## low-density non-crystalline InGaZnO4 (mass density 5.53 g/cm³), Ga atom (bonded to 4 O at 1.81 to 1.90 Å), defect-free, quenched sample 4
r²SCAN results
remark: such values missed their lab check; a learned potential made the glass
quadrupole coupling C_Q of ⁷¹Ga: 15.2 MHz
field-gradient asymmetry η: 0.87